According to TASK, interstitial H near the interface of orthorhombic HfO2(100) on amorphous Al2O3 (3.6 Å into the amorphous Al2O3 from interface 1, bonded to 1 O at charge +1, bonded to 2 Al at charge -1) (remark: one site in one model; a metastable level in HSE06; includes a wider rearrangement of the stack; the same calculation in HSE06 missed its lab check) has a transition level above valence band of orthorhombic HfO2 (+1/0) of 5.14 eV.
According to DFT-HSE06, O_i in a-InGaZnO4 (quench rate 270 K/ps) (at a site where it rests at charge 0 as a peroxide ion, with O bonded to Zn at 2.01 Å, Zn at 2.05 Å, In at 2.34 Å, and O bonded to Zn at 2.06 Å, Ga at 2.14 Å) (remark: a learned potential made the glass; not checked against measurements, and a related check on crystals missed; a single hole may be bound too weakly; one site in one model; includes a lasting rearrangement of the glass; a lower form of another sort isn't counted) has an effective correlation energy U of -0.97 eV.
At the DFT-r2SCAN level, an O atom (bonded to 2 In, 1 Ga and 1 Zn; 3.53 Å from the defect) at interstitial H (charge +1; as a hydroxyl; nearest metals In at 2.5 Å, Ga at 2.5 Å, Zn at 2.9 Å, In at 2.9 Å and In at 3.1 Å) in amorphous In-Ga-Zn oxide (In:Ga:Zn = 5:1:3) (remark: not checked against measurements; a learned potential made the glass; includes a lasting rearrangement of the glass; without the cell's charged background, about 0.2 eV higher per unit of positive charge; with the core hole its sign may differ) shows an initial-state O 1s binding-energy shift (relative to its element's mean in the defect-free film) of 0.85 eV and an initial-state O 1s binding-energy shift (relative to the same atom without the defect) of -0.13 eV.
According to DFT-r2SCAN, an O atom (bonded to 1 In, 1 Ga and 1 Zn at 1.82 to 2.23 Å) in amorphous multicomponent oxide with In, Ga and Zn cations in a mole ratio of 4:1:1 (defect-free, quenched sample 7) (remark: such values missed their lab check; a learned potential made the glass) has a quadrupole coupling C_Q of ¹⁷O of 5.95 MHz and a field-gradient asymmetry η of 0.67.
According to RPBE on rescaled rev-vdW-DF2 geometries, a single palladium solute atom on a substitutional site 1.8 Å below the (100) surface of rhodium (remark: the same calculation in rev-vdW-DF2 missed its lab check on pure metals) has a substitution energy (Pd taken from solid Pd, Rh returned to solid Rh) of 0.37 eV and a segregation energy (from the like site 3.7 Å deep, negative if this site is favored) of 0.09 eV.
At the DD-PBE0 on HSE06 geometries level, Si on C's site next to Ti on Si's site in 4H-SiC (space group P63mc) (4H polytype, charge -1, spin 1/2, on the quasi-cubic site of C and the quasi-cubic site of Si, about Cs symmetry) shows a net spin on all the C atoms of 0.18 electrons, a net spin on all the Si atoms of 0.23 electrons and a net spin on all the Ti atoms of 0.59 electrons.
At the RPBE ΔSCF on r2SCAN+rVV10 geometries level, a Cl atom (bonded to C, and to Cu of the surface) of intact adsorbed CH3Cl on bare (111)-oriented copper surface (coverage 1.14 per nm²) (remark: not checked against measurements) shows a core-level Cl 2p3/2 binding-energy shift (relative to Cl bonded to C in gaseous CH3Cl, after adding the adsorbate-free surface's work function) of -1.53 eV.
At the DD-PBE0 on HSE06 geometries level, Sn on a lattice site complexed with a Cr interstitial in silicon (charge +1, spin 5/2, about C2v symmetry, nucleus: Cr with 9 Si at 2.48 to 2.78 Å and 1 Sn at 2.84 Å, part of the defect and with the most spin) (remark: transition-metal guests' couplings missed their lab check; the orbital term is left out, and may be large) shows an isotropic ⁵³Cr hyperfine coupling a of 14.8 MHz and an axial ⁵³Cr hyperfine coupling b (A∥ = a + 2b) of 0.03 MHz.
According to DFT-r2SCAN, a Ga atom (bonded to 5 O; 3.93 Å from the defect) at an O vacancy (charge +2; the missing O was bonded to 2 Ga and 1 Zn; nearest metals Ga at 1.7 Å, Ga at 2.3 Å, Zn at 2.5 Å, Ga at 3.4 Å and Zn at 3.7 Å) in amorphous In-Ga-Zn oxide (In:Ga:Zn = 2:3:1) (remark: such values missed their lab check; a learned potential made the glass; includes a lasting rearrangement of the glass) has a quadrupole coupling C_Q of ⁷¹Ga of -7.5 MHz and a field-gradient asymmetry η of 0.61.
According to one-shot HSE06 on r2SCAN+rVV10 orbitals and geometries, an isolated slab with 6 metal-atom layers built from bulk ferroelectric Pca21 Hf0.5Zr0.5O2 in the (001) orientation (polar axis c, Hf and Zr in alternate planes, 1×2 cell, with 2 × (OH⁻ added on the positive face and H⁺ added on the negative face), doped with 1 Ca for Hf and 1 O vacancy per 53 Å² cell, dopants in the outermost cation layer at the polarization's negative face) (remark: the same calculation in r2SCAN+rVV10 missed its lab check; includes a rearrangement of a face with the dopants in the middle) has a segregation energy from the film's middle (negative if favorable) of -0.850 eV per Ca.
According to LAK on r2SCAN geometries, an In atom (bonded to 5 O; 2.64 Å from the defect) at interstitial H (charge +1; as a hydroxyl; nearest metals Zn at 2.4 Å, Zn at 2.4 Å, Zn at 2.5 Å, Zn at 2.6 Å and In at 2.6 Å) in amorphous In-Zn oxide (In:Zn = 1:2) (remark: such values missed their lab check, which had only other elements; a learned potential made the glass) has a quadrupole coupling C_Q of ¹¹⁵In of 372 MHz.
According to r2SCAN+rVV10, Al2Se2Te quintuple layer of α-In2Se3 type (Te-Al-Se-Al-Se from the top) (the polar form is the one with its fourfold metal below, in the reversed form with its fourfold metal above, on the polar form's lattice) (remark: not checked against measurements) has a shortest Al-Se distance (Al with 6 neighbors) of 2.52 Å, a longest Al-Se distance (Al with 6 neighbors) of 2.73 Å, a Al-Se distance (Al with 4 neighbors) of 2.31 Å and a Al-Te distance (Al with 4 neighbors) of 2.61 Å.